| Compound | Space group | Case | Functional | Remark | Result | experiment |
|---|---|---|---|---|---|---|
| Al2Cu | P-3m1 | +0.5% uniaxial strain along [1-100] | PBEsol | - | a 2.858 Å; lattice constant c 6.158 Å; crystallographic density D_x 4.495 g cm⁻³; mean distance to the closest neighbouring atom 2.547 Å; shortest Cu–X distance (X in the first shell) 2.547 Å; distance from Cu to its farthest first-shell neighbor 2.858 Å | unstrained Al2Cu (I4/mcm): density = 4.35 g/cm³ |
| wurtzite AlN | P6_3mc, hexagonal | - | revPBE | - | average electron effective mass 0.29 m0 | - |
| tin indium nitride (Sn2InN) | P6_3/mmc, hexagonal | - | MACE-MPA-0 (machine-learned potential) | - | elastic modulus C44 7.46 GPa | - |
| barium strontium hafnium oxide (BaSrHf2O6) | P4/mmm, tetragonal | +2.4% uniaxial deformation along [001] | PET-OMAD-S (machine-learned potential) | - | energy relative to the unstrained structure 7.168 meV/atom; uniaxial stress (+ tensile, − compressive) 6.588 GPa | - |
| Mn3GaN | P4/mmm | +1.5% biaxial strain in the (001) plane | PBEsol | not the ground state | strain component in the direction normal to (001) -0.663 % | - |
| CaZnO2 | P-6m2 | - | r²SCAN | - | reciprocal of the direction-averaged inverse hole effective mass 1.141 m0; shear modulus (VRH average) 35.83 GPa; VRH Young's modulus 97.36 GPa; elastic modulus C11 144.9 GPa; elastic modulus C12 118.7 GPa | - |
| lutetium tantalum niobium oxide (Lu2TaNbO8) | P2, monoclinic | -1.5% uniaxial deformation along [100] | PBE | - | distance from Lu to its farthest first-shell neighbor 2.594 Å; average transverse strain 0.613 % | - |
| ordered NiGe0.5Si0.5 | Pmc2_1, orthorhombic | -0.5% biaxial strain parallel to (100) | RPBE | - | average DOS within approximately ±0.2 eV of the Fermi level 0.298 states/eV per atom | - |
| As1 Ge2 P3 Zn2 | C2, monoclinic | at a pressure of 6 GPa | MACE-MPA-0 (machine-learned potential) | - | cell volume per atom 19.8 Å³ per atom | - |
| C1 Ge8 Si1 | Imm2, orthorhombic | under +3.38% shear between [100] and [010] | PET-OMat-S (machine-learned potential) | - | energy relative to the unstrained structure 2.813 meV/atom; shear stress 1.249 GPa | - |
| Nb3Mo3Al2 intermetallic | Pmm2, orthorhombic | - | r²SCAN | - | average DOS within approximately ±0.2 eV of the Fermi level 0.874 states/eV per atom | - |
| ordered Ge1.5Si1.5N4 | Pm, monoclinic | +1.5% equibiaxial strain in (100), other strain components zero | PBEsol | - | reciprocal of the direction-averaged inverse hole effective mass 1.172 m0; energy relative to the unstrained structure 7.711 meV/atom; mean in-plane stress σ_∥ (positive = tensile) 7.122 GPa | - |
| ordered Hf0.5Zr0.5S2 | C2/m, monoclinic | +1% biaxial strain parallel to (100) | PBE+D3(BJ) | - | a 13.06 Å; unit cell dimension b 3.653 Å; lattice constant c 6.325 Å; crystallographic density D_x 5.007 g cm⁻³; mean distance to the closest neighbouring atom 2.546 Å; shortest Hf–X distance (X in the first shell) 2.541 Å | - |
| Br1 Cr1 Li1 P1 | P3m1, trigonal | +1.5% biaxial strain parallel to (0001) | SevenNet-l3i5 (machine-learned potential) | - | cell volume per atom 19.2 Å³ per atom | - |
| NiCuAl2 intermetallic | P4/mmm, tetragonal | - | LDA | - | ΔE_f -0.47 eV atom⁻¹ | - |
| C2 N3 Nb5 | R-3m, rhombohedral | -0.5% biaxial strain parallel to (10-10) | PBE | - | lattice constant c 38.61 Å; crystallographic density D_x 8.045 g cm⁻³; mean distance to the closest neighbouring atom 2.199 Å; shortest C–X distance (X in the first shell) 2.181 Å; distance from C to its farthest first-shell neighbor 2.190 Å; strain component in the direction normal to (10-10) 0.395 % | - |
| ordered Ga0.5Al0.5N | P3m1, trigonal | -1.6% biaxial strain parallel to (10-10) | HSE06@PBE | - | calculated direct band gap 4.009 eV | - |
| Zn2GaSc3O8 | R-3m | - | PBEsol | - | elastic Debye temperature θ_D 576.2 K | - |
| W6Mo intermetallic | Fmmm, orthorhombic | - | r²SCAN | - | average DOS within approximately ±0.2 eV of the Fermi level 0.434 states/eV per atom | - |
| nickel arsenide (NiAs2) | Fm-3m, cubic | +1% uniaxial deformation along [110] | PBEsol | - | crystallographic density D_x 7.150 g cm⁻³; mean distance to the closest neighbouring atom 2.495 Å; shortest Ni–X distance (X in the first shell) 2.495 Å; distance from Ni to its farthest first-shell neighbor 2.516 Å; average transverse strain -0.381 % | unstrained NiAs2 (marcasite, Pnnm): density = 7.088 g/cm³ (298 K) |
| hexagonal close-packed Lu | - | +3% equibiaxial strain in (0001), other strain components zero | PBEsol | - | average DOS within approximately ±0.2 eV of the Fermi level 1.637 states/eV per atom; average v_F 3.205 10⁵ m/s; energy relative to the unstrained structure 17.82 meV/atom; mean in-plane stress σ_∥ (positive = tensile) 3.435 GPa | - |
| C1 Re2 Si1 Y1 | Cmcm, orthorhombic | +1.5% axial strain along [100] at fixed cross-section | PBE | - | average DOS within approximately ±0.2 eV of the Fermi level 0.430 states/eV per atom | - |
| Bi4P | I4/mmm | - | r²SCAN | doubtful: the k-mesh, or the interpolation on it, may be too coarse | average DOS within approximately ±0.2 eV of the Fermi level 0.560 states/eV per atom | - |
| Re1 S3 Se1 W1 | - | 2D form | PBE | - | a 3.184 Å; unit cell dimension b 5.557 Å; mean distance to the closest neighbouring atom 2.421 Å; distance between the outermost atomic planes 3.433 Å; shortest Se–X distance (X in the first shell) 2.517 Å; distance from Se to its farthest first-shell neighbor 2.548 Å | - |